Computed values

- bare TiN(100) surface, reaction MoCl5 → MoCl4* + Cl* at a full inhibitor layer of benzenethiol (bound by PhSH → C6H5S* + ½ H2; 2.8 per nm²), less one molecule per cell,, 1.78 nm² cell: r2SCAN+rVV10 (remark: an unconfirmed saddle; the inhibitors move aside, over an unknown barrier) reacting Mo–Cl bond distance at the saddle point 3.57 Å, reacting Mo–Ti bond distance at the saddle point 2.83 Å, reacting Cl–Ti bond distance at the saddle point 2.41 Å